First-principles data

DD-PBE0 on HSE06 geometries gives the N–Ga complex (N_O–Ga_Al) in theta-Al2O3 (charge 0, spin 1/2, on the Al site with 4 O at a mean 1.77 Å and the O site with 3 Al at a mean 1.79 Å, about C1 symmetry, nucleus: Al with 3 O at 1.75 to 1.79 Å and 1 N at 1.82 Å, 1.82 Å from the atom with the most spin) (remark: the isotropic part lacks core polarization) an a_iso(²⁷Al) of -35.4 MHz and a ²⁷Al dipolar hyperfine coupling b (A∥ = a_iso + 2b) of -0.79 MHz.
r²SCAN on HSE06 geometries gives the vacancy–Mg complex (V_Al–Mg_Al) in wurtzite AlN (charge -1, spin 3/2, about Cs symmetry, nucleus: Al with 4 N at 1.86 to 1.89 Å, 5.01 Å from the atom with the most spin, mean of 2 alike) (remark: the isotropic part lacks core polarization) an a_iso(²⁷Al) of -9.21 MHz and a ²⁷Al dipolar hyperfine coupling b (A∥ = a_iso + 2b) of 0.29 MHz.